{"compound": "cassiterite (SnO2)", "system": "gallium–nitrogen complex (GaSn–NO), C1-symmetric defect with net charge +4", "method": "RPBE at r2SCAN's lattice", "average distance between the defect N atom and 2 neighboring O atoms [Å]": 1.277}
{"compound": "bimolecular gas-phase insertion step SiHCl + TiF4 → Ti(SiHClF)F3", "method": "ωB97X-D3(BJ)", "internuclear separation of the reacting Ti–F bond in the first reactant [Å]": 1.74, "Mayer bond order of the first reactant's reacting titanium–fluorine bond": 0.98, "Hirshfeld charge q_Ti in reactant 1 [e]": 0.84}
{"compound": "the gas-phase dissociative ionization e⁻ + SiCl3(hfac) → SiCl2(hfac)⁺ + Cl + 2 e⁻", "system": "hfac: hexafluoroacetylacetonato", "method": "ωB97M-V//ωB97X-D3(BJ)", "remark": "not checked against measurements", "thermochemical onset at 0 K [eV]": 10.13}
{"compound": "gaseous InCl2(OPh)", "system": "name: dichloro(phenoxo)indium", "method": "binary-encounter-Bethe (BEB) theory on G0W0 levels//ωB97X-D3(BJ)", "remark": "not checked against measurements", "electron ionization (EI) cross-section peak energy [eV]": 75}